Crystal; Space group; Method; Result
Ag2CaBaTe2F2; P4mm; PBEsol; "elastic stiffness coefficient c13 43.51 GPa; elastic stiffness coefficient c33 60.44 GPa; elastic stiffness coefficient c44 22.97 GPa; Hill-averaged Poisson ratio 0.329; isotropic aggregate VP 3.545 km/s; transverse acoustic velocity vT in polycrystalline form 1.791 km/s"
Al2AuZr; P4/mmm; HSE06; "elastic stiffness coefficient c13 83.65 GPa; elastic stiffness coefficient c33 193.0 GPa; elastic stiffness coefficient c44 77.40 GPa; Hill-averaged Poisson ratio 0.269; isotropic aggregate VP 5.152 km/s; transverse acoustic velocity vT in polycrystalline form 2.898 km/s"
PdRh2Hf; P4/mmm; PBEsol; "elastic stiffness coefficient c13 181.4 GPa; elastic stiffness coefficient c33 334.1 GPa; elastic stiffness coefficient c44 149.8 GPa; Drude ħω_p (rms average over x, y and z) 5.401 eV; ħω_p,ab 5.506 eV; c-axis Drude plasma frequency 5.186 eV"
CuPdSr2; R3m; PBEsol; "elastic stiffness coefficient c13 10.17 GPa; elastic stiffness coefficient c33 29.55 GPa; elastic stiffness coefficient c44 5.76 GPa; Hill-averaged Poisson ratio 0.317; isotropic aggregate VP 2.960 km/s; transverse acoustic velocity vT in polycrystalline form 1.533 km/s"
BaAs2B2O7; R32; PBEsol; "elastic stiffness coefficient c13 55.46 GPa; elastic stiffness coefficient c33 103.4 GPa; elastic stiffness coefficient c44 25.04 GPa; Hill-averaged Poisson ratio 0.305; isotropic aggregate VP 5.673 km/s; transverse acoustic velocity vT in polycrystalline form 3.003 km/s"
SnSbAsO6; P312; PBEsol; "elastic stiffness coefficient c13 63.79 GPa; elastic stiffness coefficient c33 117.3 GPa; elastic stiffness coefficient c44 37.24 GPa; Hill-averaged Poisson ratio 0.315; isotropic aggregate VP 5.538 km/s; transverse acoustic velocity vT in polycrystalline form 2.879 km/s"
Be2SnGeAs4; I-4; PBEsol; "elastic stiffness coefficient c13 47.02 GPa; elastic stiffness coefficient c33 117.5 GPa; elastic stiffness coefficient c44 57.63 GPa; Hill-averaged Poisson ratio 0.227; isotropic aggregate VP 5.122 km/s; transverse acoustic velocity vT in polycrystalline form 3.043 km/s"
K3SbSe3; R3m; PBEsol; "elastic stiffness coefficient c13 13.33 GPa; elastic stiffness coefficient c33 37.23 GPa; elastic stiffness coefficient c44 8.21 GPa; Hill-averaged Poisson ratio 0.300; isotropic aggregate VP 2.613 km/s; transverse acoustic velocity vT in polycrystalline form 1.397 km/s"
RuTaHf2; P4/mmm; PBEsol; "elastic stiffness coefficient c13 129.4 GPa; elastic stiffness coefficient c33 234.4 GPa; elastic stiffness coefficient c44 92.54 GPa; Drude ħω_p (rms average over x, y and z) 5.593 eV; ħω_p,ab 6.202 eV; c-axis Drude plasma frequency 4.112 eV"
KRbO; P4_2/mmc; PBEsol; "elastic stiffness coefficient c13 10.83 GPa; elastic stiffness coefficient c33 66.35 GPa; elastic stiffness coefficient c44 3.80 GPa; Hill-averaged Poisson ratio 0.344"
ZnRu3; P4/mmm; PBEsol; "elastic stiffness coefficient c13 213.4 GPa; elastic stiffness coefficient c33 290.5 GPa; elastic stiffness coefficient c44 164.8 GPa; Hill-averaged Poisson ratio 0.296; isotropic aggregate VP 6.027 km/s; transverse acoustic velocity vT in polycrystalline form 3.242 km/s"
Na2MgSiSe4; I-42m; PBEsol; "elastic stiffness coefficient c13 24.36 GPa; elastic stiffness coefficient c33 55.26 GPa; elastic stiffness coefficient c44 0.66 GPa; Hill-averaged Poisson ratio 0.433"
NaBeAs; P4/nmm; PBEsol; "elastic stiffness coefficient c13 22.96 GPa; elastic stiffness coefficient c33 70.58 GPa; elastic stiffness coefficient c44 30.66 GPa; Hill-averaged Poisson ratio 0.225; isotropic aggregate VP 5.136 km/s; transverse acoustic velocity vT in polycrystalline form 3.058 km/s"
MnCu2SbS4; I-42m; PBEsol; "elastic stiffness coefficient c13 62.15 GPa; elastic stiffness coefficient c33 84.49 GPa; elastic stiffness coefficient c44 8.34 GPa; highest spin magnetic moment among all atomic sites 3.566 μB; Hill-averaged Poisson ratio 0.452; isotropic aggregate VP 4.272 km/s"
HgCd3S2Se2; R3m; HISS; "elastic stiffness coefficient c13 41.28 GPa; elastic stiffness coefficient c33 96.23 GPa; elastic stiffness coefficient c44 16.03 GPa; Hill-averaged Poisson ratio 0.358; isotropic aggregate VP 3.787 km/s; transverse acoustic velocity vT in polycrystalline form 1.780 km/s"
AlSiS3; P-31m; rVV10; "elastic stiffness coefficient c13 8.17 GPa; elastic stiffness coefficient c33 37.97 GPa; elastic stiffness coefficient c44 4.29 GPa; Hill-averaged Poisson ratio 0.283"
CdSnAg2Cl6; R3; PBEsol; "elastic stiffness coefficient c13 39.30 GPa; elastic stiffness coefficient c33 50.27 GPa; elastic stiffness coefficient c44 8.18 GPa; Hill-averaged Poisson ratio 0.424; isotropic aggregate VP 3.484 km/s; transverse acoustic velocity vT in polycrystalline form 1.267 km/s"
Al3AsSb2; P3m1; LDA; "elastic stiffness coefficient c13 33.57 GPa; elastic stiffness coefficient c33 120.1 GPa; elastic stiffness coefficient c44 28.98 GPa; Hill-averaged Poisson ratio 0.273; empirically predicted hardness HV 4.961 GPa; isotropic aggregate VP 5.004 km/s"
GaCu2BSe4; I-4; PBEsol; "elastic stiffness coefficient c13 67.15 GPa; elastic stiffness coefficient c33 117.1 GPa; elastic stiffness coefficient c44 50.91 GPa; Hill-averaged Poisson ratio 0.298; isotropic aggregate VP 4.859 km/s; transverse acoustic velocity vT in polycrystalline form 2.604 km/s"
AuTiZr2; P4/mmm; HSE06; "elastic stiffness coefficient c13 103.6 GPa; elastic stiffness coefficient c33 167.7 GPa; elastic stiffness coefficient c44 76.78 GPa; Hill-averaged Poisson ratio 0.301; isotropic aggregate VP 4.702 km/s; transverse acoustic velocity vT in polycrystalline form 2.510 km/s"
VHf2S3Te3; P3m1; rVV10; "elastic stiffness coefficient c13 12.72 GPa; elastic stiffness coefficient c33 43.20 GPa; elastic stiffness coefficient c44 10.22 GPa; highest spin magnetic moment among all atomic sites 1.384 μB; Hill-averaged Poisson ratio 0.265"
YIn3Sc3N7; R3m; PBEsol; "elastic stiffness coefficient c13 99.98 GPa; elastic stiffness coefficient c33 350.8 GPa; elastic stiffness coefficient c44 85.84 GPa; Hill-averaged Poisson ratio 0.264; isotropic aggregate VP 7.172 km/s; transverse acoustic velocity vT in polycrystalline form 4.064 km/s"
Zr2BTe; R-3m; PBEsol; "elastic stiffness coefficient c13 79.62 GPa; elastic stiffness coefficient c33 225.6 GPa; elastic stiffness coefficient c44 93.75 GPa; Drude ħω_p (rms average over x, y and z) 4.028 eV; ħω_p,ab 4.799 eV; c-axis Drude plasma frequency 1.614 eV"
ZnPtRhTa; I-4m2; PBEsol; "elastic stiffness coefficient c13 195.9 GPa; elastic stiffness coefficient c33 389.8 GPa; elastic stiffness coefficient c44 98.10 GPa; Hill-averaged Poisson ratio 0.345"